- FeTiZr3Hf2Se2 (Cm, #8): r2SCAN volumetric mass density 8.865 g cm⁻³, mean nearest-neighbour distance 2.681 Å, a-axis length 7.464 Å, unit-cell edge length b 12.90 Å, unit cell dimension c 6.943 Å, conventional-cell β 90.04 deg
- RhIrW (010) surface (P21/m, #11), 4.3 Å film: r²SCAN+SOC (remark: doubtful: it includes the strain energy of another functional's geometry) surface energy 2.55 J m⁻²
- ZrHfSeTe3 (Cm, #8), As_Te (site 2 of 3), 1 in 18: r²SCAN+D3(BJ) electronic density of states near the Fermi level (within about 0.4 eV) 0.171 states/eV per atom
- TaNbTe8 (P422): PET-OMAD-S (machine-learned potential) (remark: doubtful: the cell and its end members may not have kept one structure) mixing energy relative to TaTe4 and NbTe4 in the P4/mcc structure -1.269 meV atom⁻¹